Simulation summary

(111)-oriented L12 PdPt3 surface, d_slab = 9.1 Å
functional: PBE
surface energy per unit area: 1.45 J m-2

MgHg2Te3 in I-4m2, (100) surface, 4.6 Å film
functional: WC
remark: doubtful: it includes the strain energy of another functional's geometry
surface energy per unit area: 0.25 J m-2

(11-20)-oriented h-BN-type MgO surface, d_slab = 8.8 Å
functional: rigid-ion Morse (force field)
surface energy per unit area: 1.17 J m-2
lab value: MgO (Fm-3m): surface energy = 1.2 J/m² (experimental)

BiPO4 in Cmcm, (001) surface, 14.4 Å film
functional: PBEsol
surface energy per unit area: 0.37 J m-2

(010)-oriented orthorhombic NbW surface in Cmmm, #65, d_slab = 15.9 Å
functional: r2SCAN
remark: doubtful: it includes the strain energy of another functional's geometry
surface energy per unit area: 2.82 J m-2

clausthalite (PbSe), (001) slab, d_slab = 15.5 Å
functional: PBE
surface energy per unit area: 0.19 J m-2

(11-20)-oriented trigonal BeZnO2 surface in P3m1, #156, d_slab = 4.5 Å
functional: optB86b-vdW
remark: doubtful: it includes the strain energy of another functional's geometry
surface energy per unit area: 1.04 J m-2

Ni in Fm-3m, (110) surface, 9.9 Å film
functional: LDA
remark: doubtful: it includes the strain energy of another functional's geometry
surface energy per unit area: 2.88 J m-2
lab value: Ni (Fm-3m): mean surface energy = 2.28 J/m² (solid-vapor surface)

(0001)-oriented dhcp Al surface, d_slab = 11.6 Å
functional: CHGNet 0.3.0 (machine-learned potential)
surface energy per unit area: 0.37 J m-2
lab value: Al (Fm-3m): mean surface energy = 0.98 J/m² (solid-vapor surface)

(11-20)-oriented rhombohedral CsRbH2 surface in R-3m, #166, d_slab = 8.6 Å
functional: PBE+D4
remark: doubtful: it includes the strain energy of another functional's geometry
surface energy per unit area: 0.30 J m-2

(001)-oriented tetragonal WMo2 surface in I4/mmm, #139, d_slab = 9.4 Å
functional: PET-OMAD-S (machine-learned potential)
surface energy per unit area: 3.55 J m-2

(11-20)-oriented trigonal GaAlAs2 surface in P3m1, #156, d_slab = 10.0 Å
functional: PET-MAD-S 1.6+D3(BJ) (machine-learned potential)
surface energy per unit area: 0.85 J m-2

(110)-oriented tetragonal TaNbRu2 surface in P4/mmm, #123, d_slab = 10.7 Å
functional: PBEsol
surface energy per unit area: 2.64 J m-2

(100)-oriented orthorhombic TaNbO5 surface in Pmn21, #31, d_slab = 3.9 Å
functional: CHGNet 0.3.0 (machine-learned potential)
surface energy per unit area: 0.44 J m-2

(11-20)-oriented rhombohedral AlH3 surface in R-3c, #167, d_slab = 4.4 Å
functional: MACE-MPA-0+D3(BJ) (machine-learned potential)
surface energy per unit area: 0.86 J m-2

(11-20)-oriented trigonal InGaAlN3 surface in P3m1, #156, d_slab = 6.5 Å
functional: PET-OMAD-S+D3(BJ) (machine-learned potential)
surface energy per unit area: 2.00 J m-2